Calculated properties

Crystal & Space group & Case & Method & Remark & Result \\
\hline
Ba₂BiSbF₂ & P4̄m2 & - & r2SCAN+rVV10 & - & mass per unit volume 6.09 g cm⁻³; cohesive energy (E_coh) 4.39 eV atom⁻¹; N(E_F) 0.22 per eV per atom \\
CsTaO(OH)4 & Imm2 & - & r²SCAN & - & mass per unit volume 5.27 g cm⁻³; cohesive energy (E_coh) 4.81 eV atom⁻¹ \\
LiIr₂Ge & Fm3̄m & - & phonons alone in PBEsol, at 300 K & - & electron MFP at 300 K 35.9 nm \\
InZrCl₄F & C2/m & - & r2SCAN+rVV10 & - & mass per unit volume 3.47 g cm⁻³; formation energy ΔE_cp relative to the most competing phases 27 meV per atom; cohesive energy (E_coh) 4.29 eV atom⁻¹ \\
MgIn₂F₄ & I4/mmm & - & r2SCAN+rVV10 & - & mass per unit volume 4.90 g cm⁻³; cohesive energy (E_coh) 4.14 eV atom⁻¹ \\
ZrCd & P4mm & - & r²SCAN & the magnetic order is undecided & maximum local magnetic moment 0.47 Bohr magnetons; magnetization 0.00 T; modulus of the electron spin polarization P(E_F) 0.0 %; lowest energy among non-FM spin configurations, referenced to FM -0.6 meV per magnetic atom \\
Sc₂TiN₃ & P3̄m1 & - & r2SCAN, for the best-conducting or the mean polarisation & - & photon energy at which the interband ε_2 reaches 1 for the best-conducting or the mean polarization 0.65 eV; lowest plasmon energy ħω_p (highest-conductivity or averaged polarization) 1.71 eV \\
LiSbTeO₆ & P312 & - & r2SCAN+rVV10 & - & mass per unit volume 5.45 g cm⁻³; formation energy ΔE_cp relative to the most competing phases 5 meV per atom; cohesive energy (E_coh) 4.16 eV atom⁻¹ \\
Li₃LaAs₂ & P3̄m1 & - & r2SCAN+rVV10, an upper bound & - & energy gain from the polar distortion 0.0 meV per atom; polarisation reversal barrier 0.0 meV per atom \\
AgIn₂S₃Br & Ima2 & temperature: 300 & Boltzmann equation in PET-MAD, on a structure that the potential relaxed and DFT didn't & - & mean phonon thermal conductivity κ_ph at 300 K from the Peierls-Boltzmann equation with a learned interatomic potential 1.10 W/m-K; maximum directional lattice thermal conductivity κ_lat at T = 300 K (BTE with MLIP force constants) 1.23 W/m-K; lattice contribution to the thermal conductivity at 300 K, minimized over direction (Boltzmann equation, ML interatomic potential) 0.96 W/m-K; ratio of maximum to minimum directional lattice thermal conductivity at 300 K from the Boltzmann transport equation with a machine learning interatomic potential 1.28; MLIP-BTE average κ_lat at 300 K with no isotope scattering 1.10 W/m-K; phonon ⟨Γ/ω⟩ at 300 K (MLIP, BTE) 5.2 % \\
KSm(CO₃)₂ & R3̄ & - & PBEsol, harmonic & - & lowest Γ-point optical phonon frequency (PBEsol, negative if imaginary) 65 1/cm; PBEsol maximum zone-center phonon frequency without the nonanalytic term 1420 1/cm; PBEsol-calculated frequency of the lowest-lying cell-doubling phonon (negative for an unstable mode) -12 1/cm; PBEsol highest phonon frequency ω_max 1544 1/cm \\
CaHgSn₂O₆ & R3 & - & HSE & - & calculated smallest valence-to-conduction band separation at the same k-point 2.83 eV; mass per unit volume 6.97 g cm⁻³ \\
Sr₅Hg₇Ti₁₂O₃₆ & P1̄ & - & r2SCAN with independent particles and HSE06's gap, at 589 nm & - & birefringence at 589 nm (if below the direct band gap) 0.054; sub-direct-gap refractive index n(589 nm) 2.56 \\
Mo₆C₂H & P3̄1m & - & r²SCAN & - & magnetic moment per atom 0.00 μ_B/atom \\
LiCaAs & P6₃/mmc & - & HSE & - & calculated band gap 1.64 eV \\
Na₃LuO₂F₂ & R3̄m & - & r²SCAN & - & slope of wavenumber versus pressure for the highest mode at the Brillouin zone centre 5.39 cm⁻¹ per GPa; Gruneisen parameter of the highest-frequency Gamma-point phonon 0.75; dω/dP of the highest Raman-active mode 5.39 cm⁻¹ per GPa; lowest mode Grüneisen parameter among Γ-point phonons above 50 cm⁻¹ 0.71; bulk modulus under hydrostatic pressure 72 GPa; highest Γ-point phonon frequency without LO–TO splitting 522 1/cm \\